Simulation summary

cubic Ag2LiSb in No. 225 / SevenNet-l3i5 (machine-learned potential) / ΔE_f: -0.22 eV per atom
NiAs-type NiTe / revTPSS (remark: doubtful: it includes the strain energy of another functional's geometry) / ΔE_f: -0.17 eV per atom [measured: formation enthalpy -38 kJ/mol (298 K)]
tetragonal CdHgSTe in No. 115 / MACE-MPA-0 (machine-learned potential) / ΔE_f: -0.33 eV per atom
tetragonal NbBi2NaO6 in No. 99 / SevenNet-l3i5 (machine-learned potential) / ΔE_f: -1.68 eV per atom
hexagonal Al2NP in No. 187 / rVV10 / ΔE_f: 0.02 eV per atom
monoclinic Al2SbBr in No. 8 / PBE+D3(BJ) / ΔE_f: -0.17 eV per atom
rhombohedral Al2BiTiO6 in No. 146 / PBEsol / ΔE_f: -2.51 eV per atom
tetragonal SnRbBr2I in No. 123 / PBE+SOC / ΔE_f: -1.17 eV per atom